Calculated properties

## monoclinic Cs₂Rb₂AsI (Cm)
r2SCAN meta-GGA results
mixing enthalpy with respect to R3̄m Cs₄AsI and R3̄m Rb₄AsI: 6.911 meV atom⁻¹